Simulation summary

The band of the O-C stretch of CH3 bonded to O (3 modes per cell) at the reacting site after the step N-H* + Hf(OMe)4 → N-Hf(OMe)3* + MeOH on (0001) face of beta-Si3N4 carrying 6.0 NH2 sites and 6.0 NH sites per nm² (computational cell 1.5 nm² in area) was studied in r²SCAN+rVV10 (remark: the product may have lower forms), where its mean bond distance of the stretching bonds equals 1.395 Å, its Cartesian IFC between the bonded atoms in the bond direction equals 22.8 eV/Å² and its contribution of the assigned motion to the band equals 67 %.

The band of the C-H stretch of CH bonded to two C and Hf (5 modes per cell) at the reacting site before the step O-Hf(C5H5)(NMe2)2* → O-HfH(C5H5)(NMe2)* + MeN=CH2 (earlier: HfCp(NMe2)3 binds at O-H and loses NMe2 as HNMe2) on α-cristobalite SiO2(101) surface with 4.9 single silanol groups per nm² (computational cell 1.6 nm² in area) was studied in r²SCAN+rVV10, where its mean bond distance of the stretching bonds equals 1.081 Å and its Cartesian IFC between the bonded atoms in the bond direction equals 33.6 eV/Å².

The band of the C-H stretch of CH bonded to three C (4 modes per cell) at the reacting site after the step C-H* + MoO2Cl2 → C-MoO2Cl* + HCl on H-terminated diamond(111) (one H per surface C atom) (computational cell 0.9 nm² in area) was studied in r²SCAN+rVV10 (remark: the product may have lower forms), where its mean bond distance of the stretching bonds equals 1.098 Å and its Cartesian IFC between the bonded atoms in the bond direction equals 28.1 eV/Å².

The band of the Si-Cl stretch of Cl bonded to Si (mixed with the motion of the slab's own bonds; one mode per cell) at the reacting site after the step Si-H* + HfCl4 → Si-Cl* + HfHCl3 on H–Si(100)(2×1) with one Si–H bond per dimer atom (computational cell 1.2 nm² in area) was studied in r²SCAN+rVV10 (remark: the product may have lower forms), where its mean bond distance of the stretching bonds equals 2.083 Å and its Cartesian IFC between the bonded atoms in the bond direction equals 13.2 eV/Å².

Within rev-vdW-DF2, the band of the antisymmetric C-H stretch of CH3 bonded to N (the lower in wavenumber of 2 such; 9 modes per cell) at the reacting site after the step O-H* + Hf(NMe2)4 → O-Hf(NMe2)3* + HNMe2 on Ge(100)-2×1 saturated with one OH and one H per dimer (OH groups aligned on one side of the row) (computational cell 1.3 nm² in area) (remark: the product may have lower forms) is found to have a mean bond distance of the stretching bonds of 1.109 Å.

Within rev-vdW-DF2, the band of the antisymmetric Hf-O stretch of O bonded to two Hf (mixed with the antisymmetric Hf-O stretch of O bonded to three Hf; one mode per cell) at the reacting site after the step O-H* + O-HfCl3* → (O)2HfCl2* + HCl (earlier: HfCl4 binds at O-H and loses Cl as HCl) on hydroxylated monoclinic HfO2(-111) with terminal and bridging OH densities of 2.3 and 2.3 nm⁻² respectively (computational cell 1.3 nm² in area) (remark: the product may have lower forms) is found to have a mean bond distance of the stretching bonds of 1.907 Å.

The band of the O-H stretch of OH bonded to two Al (the higher in wavenumber of 2 such; 3 modes per cell) at the reacting site before the step O-H* + HfI4 → O-HfI3* + HI on OH-terminated α-Al2O3(0001) with 15.3 bridging OH nm⁻² (computational cell 1.4 nm² in area) was studied in DFT-PBEsol, where its mean bond distance of the stretching bonds equals 0.968 Å.

The band of the symmetric C-H stretch of CH3 bonded to O (one mode per cell) at the reacting site before the step OMe* + H* → MeOH (earlier: MeOH dissociates at a bond to H) on bare Ru(0001) (1.0 nm² cell) was studied in r²SCAN+rVV10, where its mean bond distance of the stretching bonds equals 1.093 Å and its Cartesian IFC between the bonded atoms in the bond direction equals 29.9 eV/Å².